First-principles data

At the r2SCAN+rVV10 with HSE06 band edges level, the monoclinic CuAl(001)/rhombohedral RbLaO2(0001) interface (remark: this method failed a lab check: a barrier's change between two metals on one substrate) shows an electron Schottky barrier of 4.05 eV and a hole Schottky barrier of 0.700 eV.

According to r2SCAN+rVV10 with HSE06 band edges, Fm-3m Pd(110) on Pnma YScO3(100) (remark: this method failed a lab check: a barrier's change between two metals on one substrate) has an electron Schottky barrier of 3.26 eV and a hole Schottky barrier of 3.05 eV.

At the r2SCAN with HSE06 band edges level, the CaSi/GaSb(001) interface (remark: this method failed a lab check: a barrier's change between two contacts on one III–V crystal; this method failed a lab check: a barrier's change between two nitrides or other such compounds on Si or Ge) shows an electron Schottky barrier of 0.0527 eV and a hole Schottky barrier of 0.485 eV.

At the r2SCAN+rVV10 with HSE06 band edges level, P63/mmc NbSe2(0001) on F-43m SiC(110) (remark: this method failed a lab check: a barrier's change between two metals on one substrate) shows an electron Schottky barrier of 1.01 eV and a hole Schottky barrier of 1.22 eV.

At the r2SCAN+rVV10 with HSE06 band edges level, the B2 HoRh(110)/cubic TiNiSn(110) interface (remark: this method failed a lab check: a barrier's change between two metals on one substrate; 4f levels left out) shows an electron Schottky barrier of 0.0962 eV and a hole Schottky barrier of 0.499 eV.

According to r2SCAN+rVV10 with HSE06 band edges, the hexagonal Mo2GaC(0001)/tetragonal Si3Ge(112) [diamond structure (110)] interface (remark: this method failed a lab check: a barrier's change between two metals on one substrate) has an electron Schottky barrier of 0.282 eV and a hole Schottky barrier of 0.543 eV.

According to r2SCAN with HSE06 band edges, the WSi2/BAs(110) interface (remark: this method failed a lab check: a barrier's change between two contacts on one III–V crystal; this method failed a lab check: a barrier's change between two nitrides or other such compounds on Si or Ge) has an electron Schottky barrier of 1.51 eV and a hole Schottky barrier of 0.253 eV.

At the r2SCAN+rVV10 with HSE06 band edges level, the tetragonal TaO2(100)/rhombohedral AlF3(0001) interface, fit 3 (remark: this method failed a lab check: a barrier's change between two metals on one substrate) shows an electron Schottky barrier of 3.78 eV and a hole Schottky barrier of 6.97 eV.